DFT results

[r2SCAN] Zn2InGa8 in Cm: Ga 4s electron count per atom (filled states) = 1.2, normalized first moment of the occupied Ga 4s projected density of states about EF = -6.19 eV, Ga 4p electron count per atom (filled states) = 2.1, normalized first moment of the occupied Ga 4p projected density of states about EF = -3.93 eV
[r2SCAN+rVV10] CuCaBaSb₂ in Cmc2₁, #36: Sb 5p electron count per atom (filled states) = 4.6, normalized first moment of the occupied Sb 5p projected density of states about EF = -1.68 eV
[r2SCAN] CrNaSe₂ in R3̄m, #166: Cr 3d electron count per atom (filled states) = 4.7, Cr 3d-band center vs. VBM (occupied states) = -2.07 eV, Se 4p electron count per atom (filled states) = 4.8, Se 4p-band center vs. VBM (occupied states) = -2.59 eV
[r2SCAN] CaAsF₁₀B in Pnma, #62: F 2p electron count per atom (filled states) = 5.6, F 2p-band center vs. VBM (occupied states) = -2.07 eV
[r2SCAN] Ti4VN5 in C2/m: Ti 3d electron count per atom (filled states) = 2.4, normalized first moment of the occupied Ti 3d projected density of states about EF = -4.24 eV, V 3d electron count per atom (filled states) = 3.5, normalized first moment of the occupied V 3d projected density of states about EF = -2.92 eV, N 2p electron count per atom (filled states) = 4.2, normalized first moment of the occupied N 2p projected density of states about EF = -5.54 eV
[r2SCAN+rVV10] C₄H₄MnN₈O₂ in P2₁/c, #14: N 2p electron count per atom (filled states) = 3.0, N 2p-band center vs. VBM (occupied states) = -5.94 eV, H 1s electron count per atom (filled states) = 0.6, H 1s-band center vs. VBM (occupied states) = -7.87 eV
[r2SCAN] TiPd₂Sb in P4/mmm, #123: Sb 5p electron count per atom (filled states) = 3.5, normalized first moment of the occupied Sb 5p projected density of states about EF = -4.28 eV
[r2SCAN] Cu₃MgLa₃ in Cmcm, #63: La 5d electron count per atom (filled states) = 2.5, normalized first moment of the occupied La 5d projected density of states about EF = -1.66 eV, La 4f electron count per atom (filled states) = 0.1, normalized first moment of the occupied La 4f projected density of states about EF = -1.45 eV, Cu 3d electron count per atom (filled states) = 9.7, normalized first moment of the occupied Cu 3d projected density of states about EF = -3.18 eV
[r2SCAN] potassium orthostannate (K₄SnO₄) in P1̄, #2: O 2p electron count per atom (filled states) = 5.2, O 2p-band center vs. VBM (occupied states) = -0.74 eV
[r2SCAN] PtNi in Cmcm, #63: Ni 3d electron count per atom (filled states) = 8.7, normalized first moment of the occupied Ni 3d projected density of states about EF = -2.34 eV, Pt 5d electron count per atom (filled states) = 9.0, normalized first moment of the occupied Pt 5d projected density of states about EF = -3.62 eV
[r2SCAN] AgCu₂Ca₂ in C2/c, #15: Cu 3d electron count per atom (filled states) = 9.9, normalized first moment of the occupied Cu 3d projected density of states about EF = -2.94 eV, Ag 4d electron count per atom (filled states) = 9.9, normalized first moment of the occupied Ag 4d projected density of states about EF = -5.10 eV
[r2SCAN+rVV10] cesium silver indium chloride double perovskite in Fm3̄m, #225: Cs 5p electron count per atom (filled states) = 6.0, Cs 5p-band center vs. VBM (occupied states) = -6.79 eV, Ag 4d electron count per atom (filled states) = 9.9, Ag 4d-band center vs. VBM (occupied states) = -1.89 eV, In 5s electron count per atom (filled states) = 0.8, In 5s-band center vs. VBM (occupied states) = -7.04 eV